DFT results

Task: estimate the r²SCAN+SOC result for the (100) face of tetragonal Ag2Al (P4/nmm, no. 129) (d_slab = 4.3 Å).
Answer: work function 4.29 eV

Q: What does DFT (PBEsol) give for the (101) face of tetragonal As2EuRu2 (I4/mmm, no. 139) (d_slab = 11.6 Å)?
A: The work function is 4.62 eV.

Q: What does r2SCAN meta-GGA give for the (001) face of orthorhombic Ru2Ta3W (Imma, no. 74) (d_slab = 13.4 Å)?
A: The work function is 4.79 eV.

Task: estimate the r2SCAN meta-GGA result for a (110) film of TiRuRhZn (about 9 Å thick).
Answer: work function 4.64 eV

Q: What does DFT-LDA give for the (001) surface of RbIF (I4/mmm) (10.3 Å film)?
A: The work function is 6.87 eV.

Q: What does DFT (PBEsol) give for the (11-20) surface of RbK3Na2As2 (P3m1) (8.0 Å film) (remark: doubtful)?
A: The work function is 2.69 eV.

Q: What does r²SCAN+rVV10 give for the (010) face of monoclinic NNi2Sn2Sr2 (C2/m, no. 12) (d_slab = 4.2 Å)?
A: The work function is 3.08 eV.

Q: What does r2SCAN meta-GGA give for the (10-10) face of hexagonal Ag3GeSi2Y3 (P-62m, no. 189) (d_slab = 12.1 Å)?
A: The work function is 2.81 eV.

Task: estimate the DFT (PBEsol) result for the (110) surface of BaAu2Si (I41/amd) (9.4 Å film).
Answer: work function 3.26 eV

Task: estimate the SOGGA result for the (10-11) surface of V3Cr2Al2 (R-3m) (14.3 Å film) (remark: doubtful).
Answer: work function 4.28 eV

Task: estimate the WC result for the (100) face of monoclinic Al4CoNi2 (C2/m, no. 12) (d_slab = 8.8 Å) (remark: doubtful: the k-mesh, or the interpolation on it, may be too coarse).
Answer: work function 4.08 eV

Task: estimate the LDA+SOC result for the (0001) face of hexagonal GeIrZn2 (P63/mmc, no. 194) (d_slab = 12.3 Å).
Answer: work function 4.16 eV

Task: estimate the r2SCAN meta-GGA result for the (100) surface of Ta2WTiC4 (I-4m2) (4.4 Å film) (remark: doubtful).
Answer: work function 3.31 eV

Task: estimate the HSE12s result for the (11-20) face of rhombohedral BaPdZn2 (R3m, no. 160) (d_slab = 8.8 Å).
Answer: work function 2.87 eV

Q: What does r2SCAN meta-GGA give for the (0001) surface of Mg3Zr4 (P63/m) (9.9 Å film)?
A: The work function is 4.04 eV.

Task: estimate the HSE12 result for a (11-20)-oriented film of CGe3 (approx. thickness: 7 Å, orientation: {110} (parent cubic basis), substitution: Sn for outermost Ge).
Answer: work function 4.32 eV

Task: estimate the HSE06 hybrid DFT result for a (100)-oriented film of AgCu7 (approximately 7 Å thick, with Ni on the outermost Ag sites).
Answer: work function 4.27 eV

Task: estimate the DFT (PBEsol) result for the (010) surface of Sr2Ag2Ga (C2/c) (12.1 Å film).
Answer: work function 2.92 eV

Q: What does r2SCAN meta-GGA give for the (11-20) face of trigonal AuInSb (P3m1, no. 156) (d_slab = 8.1 Å) (remark: doubtful)?
A: The work function is 4.51 eV.

Q: What does HSE06 hybrid DFT give for the (100) face of monoclinic Co2Ni8Pt (C2/m, no. 12) (d_slab = 18.4 Å)?
A: The work function is 4.02 eV.

Q: What does r2SCAN meta-GGA give for the (110) surface of Ti3Au5 (P4/mmm) (12.0 Å film)?
A: The work function is 4.58 eV.

Q: What does HSE06 hybrid DFT give for the (10-10) face of rhombohedral IrPtRh2 (R-3m, no. 166) (d_slab = 7.8 Å)?
A: The work function is 5.20 eV.

Q: What does r2SCAN meta-GGA give for the (110) face of anti-rutile dititanium nitride (d_slab = 13.9 Å)?
A: The work function is 3.60 eV.

Task: estimate the BEEF-vdW result for the (10-10) surface of BaNi2Ge (P63/mmc) (10.7 Å film).
Answer: work function 3.29 eV

Task: estimate the r2SCAN meta-GGA result for the (10-10) surface of CrRu2 (P63/mmc) (14.2 Å film) (remark: doubtful: the run may have ended in a false, metastable or unconverged electronic or spin state).
Answer: work function 4.31 eV

Q: What does r2SCAN meta-GGA give for the (10-11) face of trigonal Eu2O2S (P-3m1, no. 164) (d_slab = 11.9 Å)?
A: The work function is 2.63 eV.

Q: What does r²SCAN+D4 give for the (100) surface of Sr2CuGaO3S (P4/nmm) (3.8 Å film)?
A: The work function is 3.37 eV.

Q: What does r2SCAN meta-GGA give for an In atom occupying a Nb lattice site (In(Nb)) in a sheet of niobium ditelluride (NbTe2) (1-in-12 replacement)?
A: The work function is 5.18 eV.

Task: estimate the DFT (PBEsol) result for a (110)-oriented film of Ba3Ga2 (approximately 12 Å thick, with Sr on the outermost Ba sites).
Answer: work function 2.51 eV

Q: What does DFT (PBEsol) give for the (10-11) face of hexagonal Ag3Pd (P63/mmc, no. 194) (d_slab = 10.1 Å)?
A: The work function is 4.58 eV.

Task: estimate the MS1 result for the (100) face of tetragonal IrNb8 (I4/mmm, no. 139) (d_slab = 9.7 Å).
Answer: work function 3.64 eV

Q: What does DFT (PBEsol) give for the (010) face of monoclinic Co2Sc2Si (C2/c, no. 15) (d_slab = 10.0 Å)?
A: The work function is 3.72 eV.